Computed values

| formula | system | method | remark | result |
|---|---|---|---|---|
| a parallel bilayer of GaSe-type AlS on PtS2 in AbC CaaC stacking | sites lettered from the bottom, anions in capitals, strained to a common lattice | HSE06-D3(BJ) on r²SCAN+rVV10 geometries | not checked against measurements | out-of-plane potential difference (top minus bottom, in vacuum) 37.1 mV |
| vitreous In2O3 | reaction In-O + HCl → In-Cl + H-O of one molecule with one In-O bond, single 2.33 Å bond chosen for low ETS, 6 O around the attacked In and 4 In around the leaving O, whose other bonds make 105°, 120° and 134° with this one | PBE0-D3(BJ) on r²SCAN+rVV10 geometries | a learned potential made the glass; the molecule falls apart with no barrier | calculated cell bandgap at the Γ point after the reaction 2.90 eV |